Simulation summary

[PBEsol on HSE06 geometries] 4H-SiC, Sc–vacancy defect pair (Sc_Si–Va_C), 4H polytype, charge -2, spin 1/2, on the hexagonal site of C and the quasi-cubic site of Si, about Cs symmetry, nucleus: Sc with 4 C at 2.18 to 2.95 Å, part of the defect and with the most spin (remark: not checked against measurements): quadrupole coupling eQVzz/h of ⁴⁵Sc = -0.84 MHz
[DD-PBE0 on HSE06 geometries] wurtzite AlN (space group P63mc), Sc on Al's site next to Zr on Al's site, charge -1, spin 1, about Cs symmetry, nucleus: Sc with 4 N at 2.07 to 2.13 Å, part of the defect, 2.79 Å from the atom with the most spin (remark: not checked against measurements): quadrupole coupling eQVzz/h of ⁴⁵Sc = -13.9 MHz
[r²SCAN on HSE06 geometries] hexagonal GaN, Sc–vacancy defect pair (Sc_Ga–Va_N), charge +2, spin 1/2, about Cs symmetry, nucleus: Sc with 3 N at 2.02 to 2.05 Å, part of the defect and with the most spin (remark: not checked against measurements): quadrupole coupling eQVzz/h of ⁴⁵Sc = -34.0 MHz